## amorphous InGaZnO4, In atom (with a share of the trapped electrons; neighbours O at 2.10, 2.17 and 2.22 Å; nearest metal Ga at 2.57 Å; 5.11 Å from the defect) at an O vacancy holding one H (charge -1; as H on metal; the missing O was bonded to 1 In, 1 Ga and 2 Zn; nearest metals Zn at 1.9 Å, Zn at 2.1 Å, In at 2.7 Å, Ga at 2.7 Å and Zn at 3.1 Å)
r²SCAN results
remark: not checked against measurements; a learned potential made the glass; metals trap two of the electrons, and in HSE06 such forms are almost never as stable as charge +1; without the cell's charged background, about 0.2 eV higher per unit of positive charge; with the core hole its sign may differ
initial-state In 1s core-level shift (CLS) from the mean In binding energy in the defect-free film: -0.06 eV
initial-state In 1s core-level binding energy shift relative to the same atom in the defect-free structure: -0.48 eV